Computed values

EAM (force field) predicts that CoFeNiPt (No. 10) (biaxially strained by +1% in the (100) plane) has an energy relative to the unstrained cell of 2.409 meV/atom and a mean in-plane stress, positive in tension of 3.236 GPa.

MS1 predicts that CoPt3Al12 (P4/mmm) (-2.25% biaxial strain in the (001) plane, other dimensions held) (remark: doubtful) has an energy relative to the unstrained cell of 16.40 meV/atom.

SevenNet-0 (machine-learned potential) predicts that Ge<sub>3</sub>Nb<sub>2</sub>Zr<sub>2</sub> (No. 12) (+2.25% (001) biaxial strain, out-of-plane dimension fixed) has an energy relative to the unstrained cell of 16.60 meV/atom and a mean in-plane stress, positive in tension of 6.022 GPa.

r²SCAN predicts that BaO<sub>9</sub>Sr<sub>2</sub>Ti<sub>3</sub> (No. 164) (+2.4% strain along the [11-20] axis, no transverse cell relaxation) has an energy relative to the unstrained cell of 6.923 meV/atom and a uniaxial stress, positive in tension of 7.807 GPa.

Stillinger-Weber (force field) predicts that Hg<sub>3</sub>S<sub>2</sub>Se (No. 186) (+3% (0001) biaxial strain, out-of-plane dimension fixed) has an energy relative to the unstrained cell of 20.02 meV/atom and a mean in-plane stress, positive in tension of 3.888 GPa.

BEEF-vdW predicts that Bi<sub>4</sub>Se<sub>3</sub>Te<sub>3</sub> (No. 160) (+2.4% strain along the [11-20] axis, no transverse cell relaxation) has an energy relative to the unstrained cell of 3.497 meV/atom and a uniaxial stress, positive in tension of 1.353 GPa.

PET-OMat-S (machine-learned potential) gives NiO (No. 166) (+1.5% strain along the [1-100] axis, no transverse cell relaxation) an energy relative to the unstrained cell of 1.903 meV/atom and a uniaxial stress, positive in tension of 4.348 GPa.

PET-MAD-S 1.6 (machine-learned potential) gives Pb<sub>4</sub>S<sub>3</sub>Se<sub>2</sub>Sn (No. 139) (uniaxially strained by -2% along [110]) an energy relative to the unstrained cell of 4.546 meV/atom and a uniaxial stress, positive in tension of -2.698 GPa.

PET-OMat-S (machine-learned potential) predicts that Cu<sub>2</sub>Ni<sub>3</sub>Sn<sub>2</sub> (No. 12) (biaxially strained by +1.5% in the (001) plane) has an energy relative to the unstrained cell of 3.497 meV/atom and a mean in-plane stress, positive in tension of 2.295 GPa.

r²SCAN gives O<sub>2</sub>Sn (No. 227) (uniaxially strained by -1.2% along [110]) an energy relative to the unstrained cell of 1.201 meV/atom and a uniaxial stress, positive in tension of -1.914 GPa.

PET-OMat-S+D3(BJ) (machine-learned potential) predicts that Ti3InN (Pm-3m) (+2.4% biaxial strain in the (111) plane, other dimensions held) has an energy relative to the unstrained cell of 16.22 meV/atom and a mean in-plane stress, positive in tension of 7.149 GPa.

PET-OMat-S (machine-learned potential) gives Heusler MnCo2Si (Fm-3m) (-1.2% biaxial strain in the (001) plane) an energy relative to the unstrained cell of 2.359 meV/atom and a mean in-plane stress, positive in tension of -2.694 GPa.

GFN1-xTB (tight binding) predicts that trigonal In$_4$GaAlN$_6$ (P3) (+4.5% shear strain between [11-20] and [1-100]) has an energy relative to the unstrained cell of 3.308 meV/atom and a shear stress of 1.578 GPa.

GGA-PBEsol gives Al5B2P2As5 (R3m) (+3% biaxial strain in the (0001) plane, other dimensions held) an energy relative to the unstrained cell of 19.69 meV/atom and a mean in-plane stress, positive in tension of 5.114 GPa.

MACE-MPA-0 (machine-learned potential) predicts that Nb2VN3 (Cm) (-1.2% uniaxial strain along [100]) has an energy relative to the unstrained cell of 1.721 meV/atom and a uniaxial stress, positive in tension of -4.523 GPa.

PET-MAD-S 1.6 (machine-learned potential) gives Ag<sub>4</sub>Sr (No. 139) (biaxially strained by +1.6% in the (100) plane) an energy relative to the unstrained cell of 1.744 meV/atom and a mean in-plane stress, positive in tension of 0.729 GPa.

rev-vdW-DF2 predicts that S<sub>3</sub>Sb<sub>4</sub>Se<sub>2</sub>Te (No. 156) (uniaxially strained by +0.75% along [1-100]) has an energy relative to the unstrained cell of 0.295 meV/atom and a uniaxial stress, positive in tension of 0.476 GPa.

r²SCAN gives O<sub>6</sub>SeY<sub>2</sub> (No. 121) (biaxially strained by -3% in the (110) plane) an energy relative to the unstrained cell of 21.71 meV/atom and a mean in-plane stress, positive in tension of -8.531 GPa.

PET-OMat-S (machine-learned potential) gives semseyite (Pb<sub>9</sub>S<sub>21</sub>Sb<sub>8</sub>) (strained +3.38% in shear between [100] and [010]) an energy relative to the unstrained cell of 1.690 meV/atom and a shear stress of 0.578 GPa.

MEAM (force field) predicts that Pt4Cu3 (R3) (-0.5% uniaxial strain along [1-100]) has an energy relative to the unstrained cell of 0.155 meV/atom and a uniaxial stress, positive in tension of -0.712 GPa.

MACE-MPA-0 (machine-learned potential) predicts that Pt5Ni2 (I4/mmm) (+1.5% uniaxial strain along [110]) has an energy relative to the unstrained cell of 1.421 meV/atom and a uniaxial stress, positive in tension of 2.126 GPa.

GGA-PBEsol predicts that Co<sub>3</sub>Fe<sub>2</sub>Ga (No. 164) (biaxially strained by +3% in the (0001) plane) (remark: doubtful) has an energy relative to the unstrained cell of 26.01 meV/atom.

SevenNet-l3i5 (machine-learned potential) gives La2Zr2O7 (C2/m) (+1.5% biaxial strain in the (001) plane) an energy relative to the unstrained cell of 3.602 meV/atom and a mean in-plane stress, positive in tension of 2.049 GPa.

r²SCAN+rVV10 gives Sc<sub>2</sub>SeTe<sub>2</sub> (No. 166) (biaxially strained by +2.4% in the (0001) plane) an energy relative to the unstrained cell of 9.613 meV/atom and a mean in-plane stress, positive in tension of 2.251 GPa.

vdW-DF3-opt1 predicts that I<sub>2</sub>La<sub>2</sub>Pb (No. 166) (biaxially strained by -1% in the (001) plane) has an energy relative to the unstrained cell of 1.382 meV/atom and a mean in-plane stress, positive in tension of -0.550 GPa.

GFN1-xTB (tight binding) predicts that CdPb<sub>6</sub>STe<sub>6</sub> (No. 160) (+1% (0001) biaxial strain, out-of-plane dimension fixed) has an energy relative to the unstrained cell of 2.489 meV/atom and a mean in-plane stress, positive in tension of 1.345 GPa.

MACE-MPA-0 (machine-learned potential) predicts that Hf<sub>4</sub>N<sub>4</sub>W (No. 87) (biaxially strained by +1.2% in the (100) plane) has an energy relative to the unstrained cell of 4.445 meV/atom and a mean in-plane stress, positive in tension of 4.683 GPa.

PET-OMAD-S+D3(BJ) (machine-learned potential) predicts that Ga<sub>2</sub>In<sub>2</sub>SSe<sub>3</sub> (No. 6) (biaxially strained by -1.2% in the (001) plane) has an energy relative to the unstrained cell of 2.228 meV/atom and a mean in-plane stress, positive in tension of -1.250 GPa.

PET-OMat-S (machine-learned potential) predicts that Au<sub>6</sub>MgPd (No. 139) (biaxially strained by -2.4% in the (001) plane) has an energy relative to the unstrained cell of 6.490 meV/atom and a mean in-plane stress, positive in tension of -2.744 GPa.

GGA-PBEsol gives F<sub>6</sub>NaRh (No. 148) (+1% (0001) biaxial strain, out-of-plane dimension fixed) (remark: doubtful: the cell may not be fully relaxed) an energy relative to the unstrained cell of -0.349 meV/atom.

SevenNet-0 (machine-learned potential) gives BiSbU (No. 129) (biaxially strained by +1.2% in the (100) plane) an energy relative to the unstrained cell of 1.016 meV/atom and a mean in-plane stress, positive in tension of 0.493 GPa.

r²SCAN gives Ba<sub>2</sub>GeSnZn<sub>2</sub> (No. 187) (uniaxially strained by -1.5% along [0001]) (remark: doubtful) an energy relative to the unstrained cell of 1.126 meV/atom.